Computed values

Crystal	Symmetry	System	Functional	Remark	Highest phonon wavenumber at q = 0 (without LO–TO splitting) [cm-1]
silver aluminium diselenide (AgAlSe2)	P3m1	-0.75% [1-100] uniaxial strain	r²SCAN	without LO-TO splitting	364